Y3AuN in Cmcm by r2SCAN meta-GGA (remark: metallic, and in good metals electrons carry most of the heat) → K/G 2.23, longitudinal wave velocity 4.50 km s⁻¹, transverse wave speed cT 2.38 km s⁻¹, mean sound velocity vm 2.66 km s⁻¹, TD 285 K, minimum phonon thermal conductivity 0.67 W/(m K)